| compound | symmetry | system | method | remark | result |
|---|---|---|---|---|---|
| FePd3 | R-3m | (11-20) surface, 5.4 Å film | r2SCAN+rVV10 | - | surface energy 2.16 J/m2 |
| Bi4Sr8OF2 | #139 | - | DD-RSH-CAM | - | calculated widest gap near the Fermi level 1.574 eV; calculated gap between filled and empty levels 1.574 eV |
| YFe4Ge2 | P42/mnm | (100) surface, 10.7 Å film | hybrid DFT (HSE06) | doubtful | work function 4.50 eV |
| W7Ag | Cmmm | (010) surface, 8.9 Å film | HISS | - | work function 4.84 eV |
| SnSeTe | Pnma | - | PBEsol+D3(BJ) | - | density of states within about 0.4 eV of the Fermi level 0.249 states/eV per atom |
| magnesium tantalate | #136 | substitutional Re impurity at the Ta site (Re(Ta)), 1 in 8 | DFT-LDA | doubtful: it includes the strain energy of another functional's geometry | substitution energy 5.93 eV |
| Ag2K2GeS4 | #70 | - | DFT (PBEsol) | - | calculated widest gap near the Fermi level 1.569 eV; calculated gap between filled and empty levels 1.569 eV |
| SnCa3Se4 (110) surface | #123 | 14.7 Å film | PET-OMAD-S (machine-learned potential) | - | surface energy 0.36 J/m2 |
| orthorhombic copper germanate | #51 | substitutional F impurity at the O site (F(O)) (3-fold site), 1 in 18 | rVV10 | not the ground state | net spin moment of the cell 5 μB; largest spin moment on one atom 0.622 μB |
| NiSrH6 | #166 | - | HSEsol+SOC | - | calculated band gap 2.91 eV |
| MoW2ZrS8 | #25 | - | rev-vdW-DF2 | - | volume 18.8 Å³/atom |
| AlV3 | #223 | - | SOGGA | - | density of states within about 0.4 eV of the Fermi level 1.513 states/eV per atom |
| AgCuAl2Te4 | I-42m | - | DFT (PBEsol) | - | mean electron mass 0.09 m_e |
| ReZnF6 | #148 | - | DFT (r2SCAN) | - | lattice constant a 5.081 Å; lattice constant c 13.92 Å |
| Nb5HfC4 (100) surface | #12 | 13.2 Å film | mBEEF | - | work function 4.24 eV |
| Ru2ZrBa3O9 | #194 | substitutional W impurity at the Ru site (W(Ru)), 1 in 4 | DFT-LDA | - | density of states within about 0.4 eV of the Fermi level 0.356 states/eV per atom |
| CoVSrP2 (100) surface | #119 | 7.6 Å film | HLE17 | doubtful | work function 4.45 eV |
| Rh3Ta2 | #43 | - | DFT (r2SCAN) | - | density of states within about 0.2 eV of the Fermi level 0.641 states/eV per atom |
| SrCuO6I | P312 | (11-20) surface, 7.7 Å film | r2SCAN+D4 | doubtful: it includes the strain energy of another functional's geometry | surface energy 1.32 J/m2 |
| Ti4GaAlN2 | P-6m2 | - | r2SCAN+D3(BJ)-ATM+SOC | doubtful: it includes the strain energy of another functional's geometry | energy of formation -1.34 eV/atom |
| AlBiB2O6 | #5 | substitutional F impurity at the O site (F(O)) (site 2 of 3), 1 in 24 | hybrid DFT (HSE06) | - | calculated widest gap near the Fermi level 3.228 eV; calculated gap between filled and empty levels 1.860 eV; net spin moment of the cell 1 μB; largest spin moment on one atom 0.167 μB |
| Rh6HfGe3P | #187 | neutral H in an interstitial position (H(i)), 33-atom cell | r2SCAN+D3(BJ)+SOC | - | density of states within about 0.4 eV of the Fermi level 0.431 states/eV per atom |
| wolframite-type FeVO4 | P2/c | - | DFT (r2SCAN) | not the ground state | net moment 0.83 μB/atom |
| PdAu3Sn6 | P21/c | (001) surface, 4.8 Å film | BEEF-vdW | doubtful: it includes the strain energy of another functional's geometry | surface energy 0.39 J/m2 |
| Sn2Pb3Se2Te3 (100) surface | #12 | 6.4 Å film | DFT (r2SCAN) | - | mean distance to the nearest neighbour 2.916 Å; distance between the film's outermost nuclei 5.501 Å; shortest distance between two atoms 2.871 Å |
| TaBa2Li3N4 | #15 | - | hybrid DFT (HSE06) | - | calculated band gap 3.43 eV |
| PtSeTe | #12 | substitutional In impurity at the Pt site (In(Pt)) (next to 6 Se), 12.5% In | revTPSS | - | density of states within about 0.4 eV of the Fermi level 0.280 states/eV per atom |
| Bi3NbO7 | C2221 | neutral Nb vacancy, 44-atom cell, from the pure elements | r2SCAN+D3(BJ) | - | defect formation energy 13.27 eV |
| LuSi2TaO8 | #119 | neutral O vacancy (V(O)) (site 2 of 2), 36-atom cell, from the pure elements | SevenNet-l3i5 (machine-learned potential) | - | defect formation energy 5.44 eV |
| cesium tetrachloroplatinate | #123 | neutral Cl vacancy (V(Cl)), 28-atom cell, from the pure elements | hybrid DFT (HSE06) | doubtful: it includes the strain energy of another functional's geometry | defect formation energy 2.85 eV |
| TiSiC2 | #186 | substitutional Ga impurity at the Si site (Ga(Si)), 1 in 8 | r2SCAN+rVV10 | - | calculated widest gap near the Fermi level 1.195 eV; calculated gap between filled and empty levels 0.000 eV |
| B3NPAs | #8 | - | WC | - | density of states within about 0.4 eV of the Fermi level 0.074 states/eV per atom |